Computed values

Calculations on Cu in place of one Mo atom 4.6 Å below the Si-terminated hexagonal MoSi2(10-11) surface with r²SCAN+rVV10 on rescaled rev-vdW-DF2 geometries (remark: the same calculation in rev-vdW-DF2 missed its lab check on pure metals) yield a substitutional energy of Cu at the Mo site (μ_Cu and μ_Mo from the pure solids) of 2.99 eV.